Computed values

zinc dibromide (P-3m1)
functional: PET-MAD-S 1.6+D3(BJ) (machine-learned potential)
lowest optical phonon frequency at Γ (imaginary shown as negative): 80.64 cm-1